DFT results

Calculations on SrHf(BO3)2 in R-3, #148 with an estimate of Eu²⁺'s light (r2SCAN+U ΔSCF and a learned potential's force constants) yield an estimated Stokes shift of divalent europium luminescence of 0.15 eV and a predicted full width at half maximum of Eu²⁺ emission at 300 K of 166 meV.